{"formula": "MoTeSe/Mo₀.₂₅W₀.₇₅S₂ van der Waals heterostructure", "xc": "HSE06 with r2SCAN's spin-orbit shift", "calculated band gap Eg of Mo₀.₂₅W₀.₇₅S₂ [eV]": 2.048, "calculated band gap Eg of MoTeSe [eV]": 1.592}
{"formula": "ZrSSe/SnSe₂ van der Waals heterostructure", "xc": "HSE06 with r2SCAN's spin-orbit shift", "calculated band gap Eg of SnSe₂ [eV]": 1.452, "calculated band gap Eg of ZrSSe [eV]": 1.376}
{"formula": "InSe/CdI₂ van der Waals heterostructure", "xc": "HSE06 with r2SCAN's spin-orbit shift", "calculated band gap Eg of CdI₂ [eV]": 3.116, "calculated band gap Eg of InSe [eV]": 2.388}
{"formula": "HfS₂/WSi₂N₄ van der Waals heterostructure", "xc": "HSE06 with r2SCAN's spin-orbit shift", "calculated band gap Eg of WSi₂N₄ [eV]": 2.730, "calculated band gap Eg of HfS₂ [eV]": 2.007}
{"formula": "SiH/WS₂ van der Waals heterostructure", "xc": "HSE06 with r2SCAN's spin-orbit shift", "calculated band gap Eg of WS₂ [eV]": 2.044, "calculated band gap Eg of SiH [eV]": 2.907}
{"formula": "PdSe₂/MoTeS van der Waals heterostructure", "xc": "HSE06 with r2SCAN's spin-orbit shift", "calculated band gap Eg of MoTeS [eV]": 1.490, "calculated band gap Eg of PdSe₂ [eV]": 2.252}
{"formula": "CdPSe3 on In2Se3-tet", "xc": "HSE06 with r2SCAN's spin-orbit shift", "calculated band gap Eg of In₂Se₃-tet [eV]": 1.504, "calculated band gap Eg of CdPSe₃ [eV]": 2.368}
{"formula": "PtSeTe/WSe₂ van der Waals heterostructure", "xc": "HSE06 with r2SCAN's spin-orbit shift", "calculated band gap Eg of WSe₂ [eV]": 1.720, "calculated band gap Eg of PtSeTe [eV]": 1.131}
{"formula": "HfNI/PtSTe van der Waals heterostructure", "xc": "HSE06 with r2SCAN's spin-orbit shift", "calculated band gap Eg of PtSTe [eV]": 1.230, "calculated band gap Eg of HfNI [eV]": 1.367}
{"formula": "WTe₂/WS₂ van der Waals heterostructure", "xc": "HSE06 with r2SCAN's spin-orbit shift", "calculated band gap Eg of WS₂ [eV]": 2.044, "calculated band gap Eg of WTe₂ [eV]": 1.139}
{"formula": "MoSTe on Mo0.25W0.75Se2", "xc": "HSE06 with r2SCAN's spin-orbit shift", "calculated band gap Eg of Mo₀.₂₅W₀.₇₅Se₂ [eV]": 1.741, "calculated band gap Eg of MoSTe [eV]": 1.490}
{"formula": "PtSTe/In2Se3-oct van der Waals heterostructure", "xc": "HSE06 with r2SCAN's spin-orbit shift", "remark": "unreliable, as it has next to no gap", "calculated band gap Eg of In₂Se₃-oct [eV]": 1.504, "calculated band gap Eg of PtSTe [eV]": 1.230}
{"formula": "MoTeSe on HfSe2", "xc": "HSE06 with r2SCAN's spin-orbit shift", "calculated band gap Eg of HfSe₂ [eV]": 1.132, "calculated band gap Eg of MoTeSe [eV]": 1.592}
{"formula": "PbFI/WSi₂N₄ van der Waals heterostructure", "xc": "HSE06 with r2SCAN's spin-orbit shift", "calculated band gap Eg of WSi₂N₄ [eV]": 2.730, "calculated band gap Eg of PbFI [eV]": 2.774}
{"formula": "Sb2Te2Se on InSe", "xc": "HSE06 with r2SCAN's spin-orbit shift", "calculated band gap Eg of InSe [eV]": 2.388, "calculated band gap Eg of Sb₂Te₂Se [eV]": 0.762}
{"formula": "ZrSeS/GeSe van der Waals heterostructure", "xc": "HSE06 with r2SCAN's spin-orbit shift", "remark": "unreliable, as it has next to no gap", "calculated band gap Eg of GeSe [eV]": 1.819, "calculated band gap Eg of ZrSeS [eV]": 1.376}